DFT results

Crystal, Space group, System, Theory, Remark, Result
the gas-phase reaction InMe3(OMe2) → InMe3 + Me2O, -, -, PBE0-D3(BJ), -, In-O internuclear distance to the outgoing ligand in the undissociated reactant 2.446 Å; total Wiberg-Mayer bond index to the leaving ligand 0.22; relaxed force constant (1/compliance constant) of the scissile bond 38 N/m; q_Bader(leaving ligand) in the reactant 0.03 e; unrelaxed electronic dissociation energy 56 kJ mol⁻¹
tetragonal P42/nmc Hf0.5Zr0.5O2 with Sc substituting 6.25% of the cation sites and charge-compensating vacancies on 1.56% of the O sites, -, "coherent with the (111) plane of the polar phase at -3% biaxial strain, in its own most stable orientation, one SQS supercell (Hf15Zr15Sc2O63)", r²SCAN+rVV10, "the tetragonal cell is distorted, and is tetragonal only on average", effective coordination number of oxygen 3.3; average bond distance of O to its bonded neighbors 2.127 Å
AlN (aluminum nitride), "P63mc, #186", "(01-12) facet, wurtzite-type slab 18.3 Å thick, geometry optimized in the 1×1 surface cell, corrugated cleavage faces that interpenetrate by 0.61 Å, each with nitrogen outermost, for the aluminum atom 1.68 Å deeper than the top atom of one face", DFT (r2SCAN), may depend on the slab's thickness, z − z_bulk (z along the outward surface normal) -0.04 Å; in-plane displacement from the bulk position 0.07 Å; q_Bader 2.39 e; minimum Al-N distance 1.825 Å; atomic moment μat 0.00 μ_B
near-interfacial (V_O + 2 H) defect in the a-Al2O3/bixbyite In2O3(001) heterostructure, -, 1.9 Å from interface 1 on the amorphous Al2O3 side, DFT (r2SCAN), one site in one model; includes a wider rearrangement of the stack; a lower structure may be missing; the passivant doesn't stay bonded at the defect; not checked against measurements, binding energy (positive if bound) relative to 2 free H atoms (Fermi level at the VBM of bixbyite In2O3) 8.25 eV; binding energy (positive if bound) relative to 2 free H atoms (Fermi level at mid-gap of bixbyite In2O3) 6.58 eV; binding energy (positive if bound) relative to 2 free H atoms (Fermi level at the CBM of bixbyite In2O3) 4.92 eV